Calculated properties

| compound | symmetry | case | theory | result |
|---|---|---|---|---|
| SiC | P3m1, No. 156 | +1.5% biaxial strain parallel to (0001), zero out-of-plane strain | DFT-PBE | energy relative to the unstrained cell 8.291 meV/atom; mean in-plane stress, positive in tension 8.252 GPa |
| CoCu | P$\bar{6}$m2, No. 187 | biaxially strained by +1.5% in the (10$\bar{1}$0) plane | DFT-r2SCAN | density of states within about 0.2 eV of the Fermi level 0.517 states/eV per atom; mean Fermi velocity 5.348 10⁵ m/s; spin polarisation near the Fermi level -45.34 %; largest spin moment on one atom 1.877 μB |
| Co$_2$Al$_{13}$Pb | Amm2, No. 38 | - | PET-OMat-S (machine-learned potential) | lowest optical phonon at the zone centre (negative if imaginary) -48.42 cm⁻¹ |
| La$_2$FeAlO$_6$ | P4/mmm, No. 123 | - | MACE-MPA-0 (machine-learned potential) | bulk modulus 178 GPa |
| L12-ordered NiPt$_3$ | - | biaxially strained by -1.2% in the (110) plane | MEAM (force field) | volume 14 Å³/atom |
| ZrMoSiN | R3m | - | DFT-r2SCAN | density of states within about 0.2 eV of the Fermi level 0.689 states/eV per atom; mean Fermi velocity 3.150 10⁵ m/s |
| TaNb$_2$N$_3$ | C2/m, No. 12 | 5 GPa | DFT-r2SCAN | lattice constant a 13.64 Å; lattice constant b 3.079 Å; lattice constant c 6.194 Å; density 10.64 g/cm³; mean distance to the nearest neighbour 2.147 Å; shortest distance from Ta to its first shell of neighbours 2.080 Å |
| LiSbS$_2$ | R$\bar{3}$m, No. 166 | - | GW (G0W0 from PBEsol) | calculated smallest direct gap 1.444 eV |